L12 Pt3Ag, Sc_{Ag} center, 1 in 8
functional: AM05
density of states within about 0.4 eV of the Fermi level: 0.875 states/eV per atom

Hf2NbAl (space group Cmcm)
functional: HISS
density of states within about 0.4 eV of the Fermi level: 0.654 states/eV per atom